{"formula": "NbAl3", "sg": "I4/mmm, tetragonal", "case": "yttrium impurity atoms dissolved, chemical potentials bounded by the elemental phases or spontaneous vacancy formation, competing compounds not considered", "xc": "PBEsol on r²SCAN geometries", "remark": "the same calculation in r2SCAN missed its lab check", "equilibrium activation energy for diffusion by the Al vacancy mechanism, relative to its most stable site (Nb-rich limit) [eV]": 3.10, "activation energy for Al-vacancy-mediated diffusion at equilibrium under Al-rich conditions, referenced to the most stable site [eV]": 5.90}